Computed values

Calculations on a (001)-oriented surface of praseodymium thorium sulfide (Pr$_2$ThS$_5$) (space group Pnma, no. 62) with the study of adsorption in HSE06 (starting from r²SCAN+rVV10's structures) yield an energy of adsorption of CO from the Heyd–Scuseria–Ernzerhof (HSE06) functional of -0.33 eV.

With RPBE, we obtain for a (11$\bar{2}$0)-oriented surface of Ni$_3$ZnGaAl intermetallic (space group P3m1, no. 156) (remark: on (11−20), next to Al and Ni) a RPBE energy of H$_2$ fragments coadsorbed on neighboring sites of -0.49 eV.

Calculations on GaCl$_2$F (space group Immm, no. 71) with r²SCAN+rVV10 yield an incompressibility of 35 GPa.

Calculations on Y3Pd2 (space group P4/mbm) with r2SCAN meta-GGA yield a net magnetic moment μ of 0.00 μB/atom.